First-principles data

[HSE06+D3] C10H18 in P21/c, at 1.5 GPa: calculated electronic band gap = 7.70 eV